Computed values

amorphous InGaZnO4 of low density (5.24 g/cm³), Zn atom (bonded to 5 O at 2.01 to 2.18 Å), defect-free, quenched sample 6
functional: HSE06 on r2SCAN geometries
remark: such values missed their lab check; a learned potential made the glass
zinc-67 quadrupolar coupling C_Q: 17.3 MHz

a-InGaZnO (In:Ga:Zn = 1:1:2), Zn atom (bonded to 5 O at 1.92 to 2.33 Å), pristine structure from quench run 3
functional: HSE06 on r2SCAN geometries
remark: such values missed their lab check; a learned potential made the glass
zinc-67 quadrupolar coupling C_Q: -38.1 MHz

amorphous indium-zinc oxide (2:1 In:Zn), Zn atom (bonded to 4 O at 1.96 to 2.07 Å), pristine structure from quench run 1
functional: HSE06 on r2SCAN geometries
remark: such values missed their lab check; a learned potential made the glass
zinc-67 quadrupolar coupling C_Q: 20.5 MHz

amorphous In-Zn oxide (In:Zn = 1:3), Zn atom (bonded to 4 O; 2.96 Å from the defect) at interstitial H (charge -1; as H on metal; nearest metals Zn at 1.8 Å, Zn at 1.9 Å, In at 2.1 Å, Zn at 2.9 Å and Zn at 3.0 Å)
functional: HSE06 on r2SCAN geometries
remark: such values missed their lab check; a learned potential made the glass; usually not the lowest form at this charge
zinc-67 quadrupolar coupling C_Q: -28.4 MHz

amorphous indium-zinc oxide (1:1 In:Zn), Zn atom (bonded to 4 O; 3.74 Å from the defect) at an O vacancy (charge +2; the missing O was bonded to 1 In and 3 Zn; nearest metals Zn at 1.9 Å, In at 2.1 Å, Zn at 2.2 Å, Zn at 3.1 Å and Zn at 3.2 Å)
functional: LAK on r2SCAN geometries
remark: such values missed their lab check; a learned potential made the glass
zinc-67 quadrupolar coupling C_Q: -15.4 MHz

a-InGaZnO (In:Ga:Zn = 1:3:6), Zn atom (bonded to 4 O; to 5 O without the defect; 3.78 Å from the defect) at an O vacancy holding one H (charge -1; as H on metal; the missing O was bonded to 2 Ga and 2 Zn; nearest metals Ga at 1.3 Å, Zn at 1.8 Å, Zn at 2.0 Å, Zn at 3.1 Å and Ga at 3.6 Å)
functional: LAK on r2SCAN geometries
remark: such values missed their lab check; a learned potential made the glass; metals trap two of the electrons, and in HSE06 such forms are almost never as stable as charge +1; includes a lasting rearrangement of the glass
zinc-67 quadrupolar coupling C_Q: -13.7 MHz

a-InGaZnO (In:Ga:Zn = 5:1:3), Zn atom (bonded to 5 O; 3.77 Å from the defect) at an O vacancy holding one H (charge +1; as H on metal; the missing O was bonded to 3 In and 1 Zn; nearest metals Zn at 1.6 Å, In at 2.1 Å, In at 2.6 Å, Zn at 3.0 Å and In at 3.0 Å)
functional: DFT (r2SCAN)
remark: such values missed their lab check; a learned potential made the glass
zinc-67 quadrupolar coupling C_Q: 16.8 MHz
asymmetry η$_{Q}$ of the quadrupole coupling tensor: 0.77

a-InGaZnO (In:Ga:Zn = 5:1:6), Zn atom (bonded to 3 O at 1.88 to 1.93 Å), pristine structure from quench run 1
functional: r2SCAN with semicore states
remark: such values missed their lab check; a learned potential made the glass
zinc-67 quadrupolar coupling C_Q: 53.4 MHz

a-InGaZnO (In:Ga:Zn = 1:1:4), Zn atom (bonded to 4 O; 3.86 Å from the defect) at interstitial H (charge -1; as H on metal; nearest metals Zn at 1.7 Å, Zn at 1.7 Å, In at 2.8 Å, Ga at 3.0 Å and Zn at 3.4 Å)
functional: HSE06 on r2SCAN geometries
remark: such values missed their lab check; a learned potential made the glass; usually not the lowest form at this charge
zinc-67 quadrupolar coupling C_Q: 21.0 MHz

amorphous In-Zn oxide (In:Zn = 1:5), Zn atom (bonded to 4 O at 1.92 to 2.02 Å), defect-free, quenched sample 2
functional: r2SCAN with semicore states
remark: such values missed their lab check; a learned potential made the glass
zinc-67 quadrupolar coupling C_Q: 14.6 MHz

a-InGaZnO (In:Ga:Zn = 1:3:2), Zn atom (bonded to 5 O; 2.42 Å from the defect) at interstitial H (charge -1; as a hydroxyl; nearest metals Zn at 2.4 Å, In at 2.7 Å, Ga at 2.7 Å, Zn at 2.7 Å and In at 2.8 Å)
functional: LAK on r2SCAN geometries
remark: such values missed their lab check; a learned potential made the glass; metals trap two of the electrons, and in HSE06 such forms are almost never as stable as charge +1; includes a lasting rearrangement of the glass
zinc-67 quadrupolar coupling C_Q: 18.8 MHz

a-InGaZnO (In:Ga:Zn = 4:2:3), Zn atom (bonded to 4 O; 3.92 Å from the defect) at interstitial H (charge -1; as a hydroxyl; nearest metals Zn at 2.4 Å, Zn at 2.4 Å, Ga at 2.5 Å, Zn at 2.6 Å and Ga at 2.8 Å)
functional: HSE06 on r2SCAN geometries
remark: such values missed their lab check; a learned potential made the glass; it may ionize in a larger cell; metals trap two of the electrons, and in HSE06 such forms are almost never as stable as charge +1
zinc-67 quadrupolar coupling C_Q: 20.1 MHz